Computed values

interstitial oxygen in amorphous InGaZnO4, at a site where it rests at charge 0 as a peroxide ion, with O bonded to In at 2.15 Å, Ga at 2.20 Å, In at 2.30 Å, and O bonded to Ga at 1.95 Å, Zn at 2.13 Å, Fermi level at the conduction band minimum, against ½O2 by HSE06 (remark: a learned potential made the glass; not checked against measurements, and a related check on crystals missed; a single hole may be bound too weakly; one site in one model; includes a lasting rearrangement of the glass) → formation energy (charge -1) 0.94 eV
gaseous MoCl5(NHtBu), name: (tert-butylamido)pentachloromolybdenum by ωB97X-D3(BJ) (remark: the neutral has a lower form) → shortest Mo-Cl distance (center to ligand) 2.270 Å, longest Mo-Cl distance (center to ligand) 2.358 Å, Mo-N distance 1.886 Å, smallest Cl-Mo-Cl angle 81 degrees, largest Cl-Mo-Cl angle 173 degrees, smallest Cl-Mo-N angle 77 degrees
β-Si3N4(0001) (6.0 NH2/nm², 6.0 NH/nm²), Mo atom (in F5Mo; bonded to 5 F, and to N of the surface) of the adsorbed product of the step N-H* + MoF6 → N-MoF5* + HF, surface coverage 0.67 nm⁻² by r²SCAN on r²SCAN+rVV10 geometries (remark: the product may have lower forms; less sure, as electrons probably drifted into a level that the hole pulls down) → Bader charge of Mo (with the core hole, counting its charge) 2.64 e, adsorbate's gain of Bader electrons with the core hole (which overstates the charge transfer) 0.73
amorphous Al2O3 surface with F at an areal density of 7.2 atoms/nm², In atom (in C2H6In; bonded to 2 C, and to 2 F of the surface) of reacted InMe3 (split into C2H6In (on F) and CH3 (on Al)), surface coverage 0.90 nm⁻² by r²SCAN on r²SCAN+rVV10 geometries (remark: one small patch, and a learned potential made the glass; the surface is metastable, as it has a lower form; other products may be lower) → Bader charge of In (ground state) 1.42 e, Bader charge of In (with the core hole, counting its charge) 1.84 e, adsorbate's gain of Bader electrons with the core hole (which overstates the charge transfer) 0.12
amorphous 1:3:6 indium-gallium-zinc oxide, O atom (bonded to 2 Ga and 2 Zn; 2.50 Å from the defect) at an O vacancy holding one H (charge -1; as H on metal; the missing O was bonded to 2 Ga and 2 Zn; nearest metals Ga at 1.8 Å, Ga at 2.2 Å, Zn at 2.4 Å, Zn at 2.6 Å and Zn at 2.9 Å) by r²SCAN (remark: not checked against measurements; a learned potential made the glass; metals trap two of the electrons, and in HSE06 such forms are almost never as stable as charge +1; without the cell's charged background, about 0.2 eV higher per unit of positive charge; with the core hole its sign may differ) → initial-state O 1s binding-energy shift (relative to its element's mean in the defect-free film) 0.67 eV, initial-state O 1s binding-energy shift (relative to the same atom without the defect) 0.28 eV
C at the Σ5 (210)[001] symmetric tilt grain boundary in fcc Ir, one solute atom per 0.83 nm² by r²SCAN (remark: only its sign was checked against measurements; the fracture surfaces are metastable) → Rice-Wang change in the work of separation per solute atom (negative if embrittling) (solute at its most stable site on either fracture surface) -1.29 eV, change in the work of separation per area (solute at its most stable site on either fracture surface) -0.25 J/m²
the gas-phase dissociative ionization e⁻ + HiPr-fmd → (CH3)2CHNHCHNC(CH3)2 + H⁺ + 2 e⁻, parent molecule: N,N'-diisopropylformamidine by r²SCAN-D4//ωB97X-D3(BJ) → thermochemical threshold energy at 0 K 16.91 eV
the gas-phase reaction TiF3 → TiF2 + F by a collision-limit estimate on PBE0-D3(BJ) with Lindemann falloff (remark: not checked against measurements) → log10 of an upper bound on the rate constant in s⁻¹ (300 °C, in 100 Pa of N2) -40.4